- amorphous InGaZnO4 of low density (5.53 g/cm³), O atom (bonded to 2 In and 1 Zn; 3.47 Å from the defect) at interstitial H (charge +1; as a hydroxyl; nearest metals Ga at 2.4 Å, Ga at 2.5 Å, In at 2.7 Å, Ga at 2.8 Å and In at 3.5 Å): LAK on r²SCAN geometries (remark: such values missed their lab check; a learned potential made the glass) C_Q(¹⁷O) 4.57 MHz